Within r2SCANh, triclinic Ag8As7MnSe16 in P-1 is found to have a computed E_gap of 0.00 eV.
Within r2SCAN's bands with HSE06's correction to the gap (with spin-orbit coupling), orthorhombic BiSbSe3 (temperature: 300, carriers: electrons, doping: 19) is found to have a computed electronic band gap E_g with SOC included of 1.00 eV.
Within DD-r2SCANH with spin-orbit coupling, monoclinic PbTeO3 (lead tellurite) in P2_1/m is found to have a computed E_gap of 3.66 eV.
The (111) facet of α′-Ag3In was studied in RPA, on RPBE's structures (remark: relaxed again to a volume 8% larger than its try's), where its adsorption energy of CO in the random phase approximation equals 0.01 eV.
monoclinic Y5HfN6 (yttrium hafnium nitride) in C2/m was studied in DFT (r2SCAN), where its formation energy per atom equals -1.98 eV/atom.
Within DFT (r2SCAN), HoTiGe in P4/nmm is found to have a formation energy per atom of -0.81 eV/atom.
cubic Zr26MoO54 (zirconium molybdenum oxide) in Fm-3m was studied in DFT (r2SCAN) (remark: the magnetic order is undecided), where its magnetic moment equals 0.02 μ_B/atom.
rhombohedral NaYTe2 (sodium yttrium telluride) in R-3m was studied in r2SCAN+rVV10, where its formation energy per atom equals -1.58 eV/atom.
tetragonal NiHf2N2 (nickel hafnium nitride) in I4/mmm was studied in DFT (r2SCAN), where its bulk modulus K equals 258 GPa.
Within DFT (r2SCAN), a neutral Cu vacancy in CuSi in Immm (Cu-rich) is found to have an E_form of 0.79 eV.
The (021) facet of orthorhombic Rb2ZrO3 (rubidium zirconate) in Pnma was studied in r2SCAN+rVV10, where its surface energy σ equals 0.69 J/m2.
Within DFT (PBEsol), Ba7PbW16O48 in C2/m is found to have a density of 7.60 g/cm3.
Ba3HfTa4O15 in P4/mbm was studied in r2SCAN+rVV10, where its cell volume per atom equals 13.9 Å^3/atom.
Within a hydrogen-like model (on r2SCAN+rVV10's band mass), Na on Mg's site in MgHgSeS in R3m (remark: a hydrogen-like estimate) is found to have an E_A − E_V of 0.06 eV and a deepest defect energy level (above the VBM or below the CBM, whichever is closer) of 0.06 eV.
Within rev-vdW-DF2, (SF6)7(TeF6) in Im-3m is found to have a cell volume per atom of 15.1 Å^3/atom.
Within DFT (r2SCAN), interstitial N in ScNbNi6 in Pmm2 is found to have an E_bind (single N interstitial) of 0.36 eV, an excess volume of the cell with one added N atom over the pristine cell of 7.8 Å³ and a change in total magnetic moment of the cell on adding one N atom of 0.00 μB.